Computed values

When Mg4AuTl (I422) is calculated with r²SCAN, the lowest zone-centre optic mode frequency (negative when imaginary) is 50.52 1/cm.
We ran r²SCAN on Pd₂AgAu (P2/m) and found that its lowest zone-centre optic mode frequency (negative when imaginary) is 77.31 1/cm.
We ran PBEsol on MoGeO2 (C2/m) (-2% biaxial strain in the (010) plane) and found that its lowest zone-centre optic mode frequency (negative when imaginary) is 68.24 1/cm.
We ran PBEsol on IrInS (Pmn2₁) and found that its lowest zone-centre optic mode frequency (negative when imaginary) is 67.97 1/cm.
We ran MACE-MPA-0+D3(BJ) (machine-learned potential) on YGeNO₂ (Imma) and found that its lowest zone-centre optic mode frequency (negative when imaginary) is -48.74 1/cm.
We ran PET-OMat-S (machine-learned potential) on CuHg2AlSe4 (I-42m) and found that its lowest zone-centre optic mode frequency (negative when imaginary) is 29.47 1/cm.
We ran HSE06 on PbSnSe₂ (P4/mmm) and found that its lowest zone-centre optic mode frequency (negative when imaginary) is -75.02 1/cm.
When Cu₄Si (I4/m) is calculated with PET-MAD-S 1.6 (machine-learned potential), the lowest zone-centre optic mode frequency (negative when imaginary) is 128.9 1/cm.
We ran PET-OMat-S (machine-learned potential) on Ca2YS3 (P-3m1) and found that its lowest zone-centre optic mode frequency (negative when imaginary) is 115.3 1/cm.
When BaMnO₂ (Cmcm) is calculated with r²SCAN, the lowest zone-centre optic mode frequency (negative when imaginary) is 69.07 1/cm.
When ordered Sr₂LaAl₀.₅In₀.₅O (I4/mmm) (at the lattice parameters of Ca₄La₂AlInO₂) is calculated with HISS, the lowest zone-centre optic mode frequency (negative when imaginary) is -38.52 1/cm.
We ran r²SCAN on Ga₂S₂Se (Cc) ((001) plane strained biaxially by -1%) and found that its lowest zone-centre optic mode frequency (negative when imaginary) is 65.20 1/cm.